DFT results

Calculations on the second transition state in the aqueous cleavage of the Si-C bond of SiF3-CH3 (a cluster model of a low-k organosilicate) by OH⁻ (3 further explicit waters, etchant at 1 mol/L, associative path; at this point: Si-O forms, Si-C breaks and H transfer) with B3LYP-D4/C-PCM yield a Si-C distance (bond to the leaving group) of 2.204 Å, a magnitude of the imaginary frequency of 1490 cm-1, a Si-O distance (forming bond) of 1.860 Å and an angle between the forming bond and the bond to the leaving group of 78 degrees. Calculations on the transition state of the gas-phase reaction HfCpCl3 + cyclo[CH2SiH2CH2SiH2] → Hf(CH2SiH2CH2SiH2(cyclo[CHCHCHCHCH]))Cl3 (singlet path; second reactant: a molecular model of a carbosilane ring of two Si; surface modeled: a low-k organosilicate) with ωB97X-D3(BJ) (remark: another of the model's groups binds in the highest saddle, which may lie too low) yield a Si-C distance (forming bond) of 2.47 Å and a Si-C Mayer bond order (forming bond) of 0.31. Calculations on Si(OH)3-CH3 in an aqueous medium (before any attack on the bond shown by the dash) with B3LYP-D4/C-PCM yield a Si-C distance (bond to the leaving group) of 1.842 Å. Calculations on gaseous SiMe(OEt)2⁻ (singlet, anion of: diethoxo(methyl)silicon) with ωB97X-D3(BJ) yield a Si-C distance (center to ligand) of 1.941 Å, a Si-O distance (center to ligand) of 1.755 Å, a smallest C-Si-O angle of 94 degrees, a largest C-Si-O angle of 100 degrees and a O-Si-O angle of 101 degrees. Calculations on the product complex for the gas-phase ligand-exchange reaction Pt(CH2CHCH2)2 + SiH2Cl2 → Pt(CH2CHCH2)Cl + SiH2ClCH2CHCH2 (singlet) with ωB97X-D3(BJ) yield a Si-C distance (bond that the reaction forms) of 1.87 Å and a Si-C Mayer bond order (bond that the reaction forms) of 1.06. Calculations on the intermediate in the aqueous cleavage of the Si-C bond of Si(OH)3-CH2SiH3 (a cluster model of SiC or SiCO) by F⁻ (2 further explicit waters, etchant at 1 mol/L, associative path; at this point: adduct) with B3LYP-D4/C-PCM yield a Si-C distance (bond to the leaving group) of 1.883 Å, a Si-F distance (new bond) of 1.791 Å and an angle between the new bond and the bond to the leaving group of 91 degrees. With ωB97X-D3(BJ), we obtain for gaseous SiMe3(SMe) (name: (methanethiolato)trimethylsilane) a Si-C distance (center to ligand) of 1.866 Å, a Si-S distance of 2.138 Å, a smallest C-Si-C angle of 109 degrees, a largest C-Si-C angle of 111 degrees, a smallest C-Si-S angle of 105 degrees and a largest C-Si-S angle of 110 degrees. With ωB97X-D3(BJ), we obtain for the product complex of the gas-phase ligand exchange Ga(C2H5)3 + SiH2Cl2 → Ga(C2H5)2Cl + SiH2ClCH2CH3 (singlet) a Si-C distance (bond that the reaction forms) of 1.85 Å and a Si-C Mayer bond order (bond that the reaction forms) of 1.11. With ωB97X-D3(BJ), we obtain for the transition state of the gas-phase ligand exchange Pt(CH3)2(cod) + Si2H6 → PtH(CH3)(cod) + CH3SiH2SiH3 (singlet path, step 1 of 2; cod: 1,5-cyclooctadiene) a Si-C distance (bond that the reaction forms) of 3.06 Å and a Si-C Mayer bond order (bond that the reaction forms) of 0.04. With ωB97X-D3(BJ), we obtain for the pre-reaction complex of the gas-phase insertion SiH(CH3)3 + SiH2 → CH3SiH2SiH(CH3)CH3 (singlet) a Si-C distance (bond that the reaction breaks) of 1.86 Å, a Si-C Mayer bond order (bond that the reaction breaks) of 1.16, a Si-Si distance (bond that the reaction forms) of 2.80 Å, a Si-Si Mayer bond order (bond that the reaction forms) of 0.38, a Si-C distance (bond that the reaction forms) of 3.57 Å and a Si-C Mayer bond order (bond that the reaction forms) of 0.00. With B3LYP-D4/C-PCM, we obtain for the second transition state in the aqueous cleavage of the Si-C bond of SiF3-CH3 (a cluster model of a low-k organosilicate) by F⁻ (1 further explicit water, etchant at 1 mol/L, associative path; at this point: Si-O forms) (remark: the vibrations don't confirm a saddle) a Si-C distance (bond to the leaving group) of 1.894 Å, a magnitude of the imaginary frequency of 28 cm-1, a Si-O distance (forming bond) of 2.434 Å and an angle between the forming bond and the bond to the leaving group of 86 degrees. With ωB97X-D3(BJ), we obtain for the transition state of the gas-phase reaction RuCp2 + Si(NH2)4 → Ru(NH2)Cp + Si(NH2)3(cyclo[CHCHCHCHCH]) (singlet path, step 2 of 2; second reactant: a molecular model of an amino group; surface modeled: silicon nitride) (remark: another of the model's groups binds in the highest saddle, which may lie too low) a Si-C distance (bond that the reaction forms) of 1.92 Å and a Si-C Mayer bond order (bond that the reaction forms) of 0.84. With B3LYP-D4/C-PCM, we obtain for Si(OH)3-CH2CH2SiH3 in an aqueous medium (before any attack on the bond shown by the dash) a Si-C distance (bond to the leaving group) of 1.851 Å. Calculations on the intermediate in the aqueous cleavage of the Si-C bond of SiF-CH2 at a corner of the cage Si4(CH2)6, whose other corners bear H (a cluster model of SiC) by HF2⁻ (3 further explicit waters, etchant at 1 mol/L, associative path; at this point: adduct) with B3LYP-D4/C-PCM yield a Si-C distance (bond to the leaving group) of 1.958 Å. Calculations on gaseous Si(nPr)Cl3⁻ (doublet, anion of: trichloro(propyl)silane) with ωB97X-D3(BJ) yield a Si-C distance (center to ligand) of 1.890 Å, a shortest Si-Cl distance (center to ligand) of 2.122 Å, a longest Si-Cl distance (center to ligand) of 2.285 Å, a smallest C-Si-Cl angle of 96 degrees, a largest C-Si-Cl angle of 104 degrees and a smallest Cl-Si-Cl angle of 98 degrees. With B3LYP-D4/C-PCM, we obtain for the intermediate in the aqueous cleavage of the Si-C bond of Si(OH)3-CH(SiH3)2 (a cluster model of SiC or SiCO) by water (3 further explicit waters, in pure water, associative path; at this point: adduct) a Si-C distance (bond to the leaving group) of 1.899 Å. With PBE0-D3(BJ), we obtain for gaseous SiMe3(GeH3) a Si-C distance (centre to ligand) of 1.876 Å, a Si-Ge distance (centre to ligand) of 2.378 Å, an intrinsic atomic orbital charge on the central Si of 0.93 e and a Bader charge on the central Si of 2.49 e. Calculations on gaseous Si(CF3)Cl3 (name: trichloro(trifluoromethyl)silane) with ωB97X-D3(BJ) yield a Si-C distance of 1.924 Å, a Si-Cl distance (center to ligand) of 2.013 Å, a C-Si-Cl angle of 108 degrees and a Cl-Si-Cl angle of 111 degrees. With ωB97X-D3(BJ), we obtain for the gas-phase reaction MoO2Br2 + Si(CH3)(OSiH3)3 → MoO(OSi(OSiH3)3)(CH3)Br2 (second reactant: a molecular model of a methyl; surface modeled: a low-k organosilicate) a Si-C distance (broken bond, in the product) of 4.39 Å, a Si-C Mayer bond order (broken bond, in the product) of 0.00, a Mo-C distance (new bond in the product) of 2.16 Å, a Mo-C Mayer bond order (new bond in the product) of 1.07, a Si-O distance (new bond in the product) of 1.66 Å and a Si-O Mayer bond order (new bond in the product) of 1.03. Calculations on the transition state of the gas-phase silylation Zn(CH3)2 + Si2H6 → Zn(SiH3)(CH3) + SiH3CH3 (singlet path) with ωB97X-D3(BJ) yield a Si-C distance (forming bond) of 2.31 Å and a Si-C Mayer bond order (forming bond) of 0.48. Calculations on gaseous SiMeF⁻ (doublet, anion of: fluoro(methyl)silicon) with ωB97X-D3(BJ) yield a Si-C distance of 1.951 Å, a Si-F distance of 1.705 Å and a C-Si-F angle of 96 degrees. With ωB97X-D3(BJ), we obtain for gaseous Si(iBu)Cl2⁻ (singlet, anion of: dichloro(isobutyl)silicon) a Si-C distance (center to ligand) of 1.934 Å, a Si-Cl distance (center to ligand) of 2.219 Å, a smallest C-Si-Cl angle of 94 degrees, a largest C-Si-Cl angle of 95 degrees and a Cl-Si-Cl angle of 98 degrees. Calculations on the intermediate in the aqueous cleavage of the Si-C bond of SiF3-CH3 (a cluster model of a low-k organosilicate) by OH⁻ (3 further explicit waters, etchant at 1 mol/L, associative path; at this point: adduct) with B3LYP-D4/C-PCM yield a Si-C distance (bond to the leaving group) of 1.865 Å, a Si-O distance (new bond) of 1.688 Å and an angle between the new bond and the bond to the leaving group of 123 degrees. With B3LYP-D4/C-PCM, we obtain for the first transition state in the aqueous cleavage of the Si-C bond of Si(OH)3-CH2SiH3 (a cluster model of SiC or SiCO) by F⁻ (1 further explicit water, etchant at 1 mol/L, associative path; at this point: Si-F forms) a Si-C distance (bond to the leaving group) of 1.863 Å, a magnitude of the imaginary frequency of 158 cm-1, a Si-F distance (forming bond) of 2.209 Å and an angle between the forming bond and the bond to the leaving group of 85 degrees. Calculations on the product complex for the gas-phase ligand-exchange reaction Rh(CH2CHCH2)3 + Si2H6 → RhH(CH2CHCH2)2 + CH2CHCH2SiH2SiH3 (singlet) with ωB97X-D3(BJ) yield a Si-C distance (bond that the reaction forms) of 1.89 Å and a Si-C Mayer bond order (bond that the reaction forms) of 1.03. With B3LYP-D4/C-PCM, we obtain for the second transition state in the aqueous cleavage of the Si-C bond of Si(OH)3-CH2SiH3 (a cluster model of SiC or SiCO) by HF (1 further explicit water, etchant at 1 mol/L, dissociative path; at this point: Si-F forms and 2 H transfers) a Si-C distance (bond to the leaving group) of 3.758 Å, a magnitude of the imaginary frequency of 112 cm-1, a Si-F distance (forming bond) of 2.648 Å and an angle between the forming bond and the bond to the leaving group of 135 degrees. With B3LYP-D4/C-PCM, we obtain for the second transition state in the aqueous cleavage of the Si-C bond of Si(OH)3-CH2SiH3 (a cluster model of SiC or SiCO) by HF2⁻ (4 further explicit waters, etchant at 1 mol/L, associative path; at this point: Si-C breaks and 3 H transfers) a Si-C distance (bond to the leaving group) of 2.794 Å and a magnitude of the imaginary frequency of 312 cm-1. Calculations on gaseous SiMe(OEt)⁺ (doublet, cation of: ethoxo(methyl)silicon) with ωB97X-D3(BJ) yield a Si-C distance (center to ligand) of 1.853 Å, a Si-O distance of 1.567 Å and a C-Si-O angle of 115 degrees. Calculations on the second transition state in the aqueous cleavage of the Si-C bond of Si(CH2SiH3)2(OH)-CH2SiH3 (a cluster model of SiC or SiCO) by acid hydrolysis with H3O⁺ (3 further explicit waters, etchant at 1 mol/L, dissociative path; at this point: Si-C breaks and H transfer) with B3LYP-D4/C-PCM yield a Si-C distance (bond to the leaving group) of 2.828 Å and a magnitude of the imaginary frequency of 460 cm-1. With B3LYP-D4/C-PCM, we obtain for the intermediate in the aqueous cleavage of the Si-C bond of Si(OH)3-CH(SiH3)2 (a cluster model of SiC or SiCO) by OH⁻ (3 further explicit waters, etchant at 1 mol/L, associative path; at this point: adduct) a Si-C distance (bond to the leaving group) of 1.901 Å. Calculations on the fourth transition state in the aqueous cleavage of the Si-C bond of Si(OH)F2-CH3 (a cluster model of a low-k organosilicate) by HF2⁻ (3 further explicit waters, etchant at 1 mol/L, associative path; at this point: Si-C breaks and H transfer) with B3LYP-D4/C-PCM yield a Si-C distance (bond to the leaving group) of 2.158 Å and a magnitude of the imaginary frequency of 1509 cm-1. Calculations on gaseous SiMe⁺ (singlet, cation of: methylsilicon) with ωB97X-D3(BJ) yield a Si-C distance of 1.805 Å.